DFT results

| Formula | Space group | Case | Method | Remark | Result | experimental value |
|---|---|---|---|---|---|---|
| UPtGa | P-62m | - | PBEsol+SOC | - | near-Fermi-level density of states (DOS, window half-width ≈ 0.4 eV) 1.701 states/eV per atom; largest on-site spin moment 1.603 μB; maximum absolute local orbital moment 1.825 μB | - |
| chalcopyrite AgGaS2 | I-42d | Pd substituting for Ag, 25% Pd | DFT-r2SCAN | - | net μ_spin per cell 1 μB; largest on-site spin moment 0.580 μB | - |
| (100)-oriented K₂CdSnS₄ surface | I4̄, #82 | 7.2 Å thin film | DFT-r2SCAN | - | E_vac − E_VBM 6.00 eV | - |
| La₂Ir₄AsP₃ | P4̄m2, #115 | Si_As defect, 1 in every 4 substituted | DFT-r2SCAN | - | near-Fermi-level density of states (DOS, window half-width ≈ 0.4 eV) 0.428 states/eV per atom | - |
| AgCu | P4/nmm | - | PET-MAD-S 1.6 (machine-learned potential) | - | E_form 0.05 eV per atom | - |
| MgPb₂SnS₄ | P1̄, #2 | - | DFT-HSE06 | - | calculated max. energy gap near E_F 0.863 eV; calculated HOMO-LUMO gap 0.863 eV | - |
| (110)-oriented GeSi₃ surface | I4̄2d, #122 | d_slab = 3.9 Å, hydrogen termination | DFT-HSE06 | - | conduction band minimum below the vacuum level 2.62 eV | - |
| L10 NiFe | - | - | MS-PBEl | - | near-Fermi-level density of states (DOS, window half-width ≈ 0.4 eV) 0.618 states/eV per atom; DOS spin polarization near E_F -43.50 %; largest on-site spin moment 2.738 μB | Fe0.5Ni0.5 (alloy, Fm-3m): ordered moment = 2.6 μB (for Fe, neutron diffraction and magnetometry) |
| Li₃NpO₄ | Fmmm, #69 | Ca_Li defect (site 1 of 3), 1 in every 12 substituted | PBEsol+SOC | doubtful: the moment doesn't fit the electron count, so bands are partly filled on this k-mesh | calculated HOMO-LUMO gap 0.000 eV | - |
| Sc2TaNbO8 | C2 | N substituting for O (site 4 of 4), 1 in 32 | MS-B86bl | doubtful: it includes the strain energy of another functional's geometry | substitution energy E_sub 5.16 eV | - |
| WCr₂ | Fd3̄m, #227 | V_Cr× defect, 24 atoms/cell | DFT-HSE06 | - | near-Fermi-level density of states (DOS, window half-width ≈ 0.4 eV) 0.664 states/eV per atom | - |
| In₆TeS₃Se₂ | P3m1, #156 | - | r²SCAN+D3(BJ) | - | a 4.000 Å; cell parameter along the c axis 25.04 Å | - |